1. TmMgIn [P-62m]: r²SCAN total e–ph coupling constant 0.09, percentage of the electron-phonon coupling constant λ from the three lowest branches 23 %, SC transition temperature with 4f magnetism ignored 0.00 K, superconducting transition temperature from an anisotropic calculation without 4f moments 0.00 K, Sommerfeld constant γ including the electron-phonon factor (1 + λ) 0.99 mJ/(K² mol of formula units), spin-summed density of states at the Fermi energy 0.13 per eV per atom
2. LiBaAs [P-6m2]: r2SCAN+SOC (remark: The undoped crystal's own electrons and holes change the coefficient by 10 μV/K or more up to 10¹⁸ per cm³ at 900 K, and the second set's often at heavier doping and lower temperature too. Those values hang on the gap, and on giving electrons and holes the same relaxation time. r2SCAN usually makes a gap too narrow. HSE06 gives these bands a gap of 1.20 eV) S<sub>a</sub> (undoped, 600 K) -265 μV/K, S<sub>a</sub> (undoped, 900 K) -111 μV/K, undoped thermopower at 600 K with ∇T along c -55 μV/K, undoped thermopower at 900 K with ∇T along c 43 μV/K
3. corundum-type Tm<sub>2</sub>S<sub>3</sub>, p-type carriers: r2SCAN+SOC maximum power factor divided by relaxation time at 300 K 8.7 ×10¹⁰ W/(m K² s), maximum power factor divided by relaxation time at 600 K 27 ×10¹⁰ W/(m K² s), maximum power factor divided by relaxation time at 900 K 38 ×10¹⁰ W/(m K² s)
4. BaSbAsO<sub>6</sub> [P312], 300 K: r²SCAN third- to second-order force ratio F<sub>3</sub>/F<sub>2</sub> in percent at classical thermal displacements 12, % of heat-carrying phonon scattering from 4ph processes 5, percentage contribution of tunneling to thermal conductivity 2